SiH4 adsorbed on the Ru/Si-terminated (110) facet of RuSi with CsCl-type structure at an Si precoverage of 14.4 per nm², in-plane cell area 0.97 nm²
functional: rev-vdW-DF2
Si-H bond length of the adsorbed species: 1.49 Å

SiH3Cl adsorbed on Si-terminated tetragonal WSi2(112) precovered with 14.5 Si per nm², 1.24 nm² cell
functional: rev-vdW-DF2
remark: the surface itself rearranges; the layer rearranges into a lower form than its reference; an adsorbed state may be short-lived; the search may have missed a lower arrangement of the layer
Si-H bond length of the adsorbed species: 1.49 Å
Si-Cl bond length of the adsorbed species: 2.08 Å